Calculated properties

The reaction O-[C6H12BO2]* + HfCl4 → O-HfCl3* + [C6H12BO2]Cl at a full inhibitor layer of pinacolborane (bound by HBpin + H* → BC6H12O2* + H2; 3.3 per nm²) on amorphous HfO2 with 6.7 OH per nm² (1.19 nm² cell) was studied in HSE06-D3(BJ)//r2SCAN+rVV10 (remark: not checked against measurements; a surface atom is drawn up, over an unknown barrier; includes a rearrangement of the surface; one patch of a glass that a learned potential made; other bonds change too), where its energy of the adsorbed products relative to the separated reactants equals -0.10 eV and its ΔE_rxn (separated reactants → separated products) equals -0.11 eV.